First-principles data

Compound, Space group, System, Theory, Result
SrPd3O4, Pm-3n, -, r2SCAN+rVV10, density 7.92 g/cm³; cohesive energy 4.69 eV/atom; states at Fermi level 0.134 per eV per atom
Bi2In3S7, Cmc2_1, -, r2SCAN+rVV10, density 5.57 g/cm³; energy above competing phases 124 meV/atom; cohesive energy 3.40 eV/atom; states at Fermi level 0.29 per eV per atom
Ba7PdIr8F48, P1, -, r2SCAN, density 6.34 g/cm³; cohesive energy 4.39 eV/atom
Sr8O7, Fm-3m, -, r2SCAN+rVV10, density 4.82 g/cm³; energy above competing phases 64 meV/atom; cohesive energy 5.14 eV/atom
NdIrIn, P-62m, -, r2SCAN, density 11.11 g/cm³; energy above competing phases -6 meV/atom; states at Fermi level 0.76 per eV per atom
BaLa9Al2N8, P4mm, -, PBEsol, density 6.46 g/cm³; energy above competing phases 24 meV/atom; states at Fermi level 0.40 per eV per atom
CuCo2O3(OH), P2_1/m, -, r2SCAN, density 5.84 g/cm³; energy above competing phases -2 meV/atom; cohesive energy 4.56 eV/atom
Sc3Ge6SbTe12, P-1, -, r2SCAN, density 5.64 g/cm³; energy above competing phases 60 meV/atom; cohesive energy 3.45 eV/atom
Li6MnO4, P4_2/nmc, -, r2SCAN+U, density 2.64 g/cm³; energy above competing phases -2 meV/atom
Ni16CoSi7O32, Cm, -, r2SCAN+U, density 5.01 g/cm³; energy above competing phases 30 meV/atom
HgCdAs4O12, C2/m, -, r2SCAN+rVV10, density 6.64 g/cm³; energy above competing phases 2 meV/atom; cohesive energy 4.00 eV/atom
CuHf31N32, Pm-3m, ISPIN = 1, r2SCAN, density 13.57 g/cm³; cohesive energy 7.36 eV/atom; states at Fermi level 0.284 per eV per atom
La4AlN5, Cmc2_1, -, r2SCAN+rVV10, density 6.29 g/cm³; cohesive energy 6.02 eV/atom
V2InC, P6_3/mmc, -, r2SCAN, density 7.17 g/cm³; energy above competing phases -4 meV/atom; cohesive energy 5.28 eV/atom; states at Fermi level 0.60 per eV per atom
Sr4Ti3GeO12, P4/mnc, -, r2SCAN, density 5.39 g/cm³; energy above competing phases 5 meV/atom; cohesive energy 6.18 eV/atom
Rb2GdScO4, P-31m, -, r2SCAN+rVV10, density 5.70 g/cm³; energy above competing phases 21 meV/atom; cohesive energy 5.64 eV/atom
Pt2Cu, Pnma, -, r2SCAN+rVV10, density 17.92 g/cm³; energy above competing phases 14 meV/atom; cohesive energy 5.59 eV/atom; states at Fermi level 0.76 per eV per atom
GaAl2Sb3, Imm2, -, r2SCAN+rVV10, density 4.68 g/cm³; energy above competing phases 1 meV/atom; cohesive energy 3.38 eV/atom
Mg3Se2S, Cc, -, r2SCAN+rVV10, density 2.93 g/cm³; energy above competing phases 39 meV/atom; cohesive energy 3.83 eV/atom
CaTh2N3F, R-3m, -, r2SCAN+rVV10, density 8.28 g/cm³; energy above competing phases 69 meV/atom; cohesive energy 6.60 eV/atom
Li2Si4O9, Pbcn, -, r2SCAN+rVV10, density 2.49 g/cm³; energy above competing phases 26 meV/atom; cohesive energy 6.10 eV/atom
CsGaTiGeO6, C2, -, r2SCAN, density 3.13 g/cm³; energy above competing phases 88 meV/atom; cohesive energy 5.24 eV/atom
Ba5BeB2N6, P4/mmm, -, r2SCAN+rVV10, density 4.87 g/cm³; energy above competing phases 21 meV/atom; cohesive energy 5.16 eV/atom
Mg2MnN2, I4/mmm, -, r2SCAN+rVV10, density 3.73 g/cm³; energy above competing phases 163 meV/atom; cohesive energy 4.04 eV/atom